1. bare TiN(100) modified by 2:1 O-for-N replacement (2.8/nm²), recoil ejection of TiO3 from the surface, 19.26 eV outward normal kick, whole TiO3 moiety with shared ligands, anchored by 3 Ti-N and 8 O-Ti bonds, Ti 1.64 Å below the highest atom, 0.71 nm² cell, 0 K, 1 trajectory: r2SCAN molecular dynamics force pulling the TiO3 fragment back toward the surface at 98.7 fs 1.33 eV/Å, force pulling the TiO3 fragment back toward the surface at 127.68 fs 0.87 eV/Å, force pulling the TiO3 fragment back toward the surface at 161.36 fs 0.17 eV/Å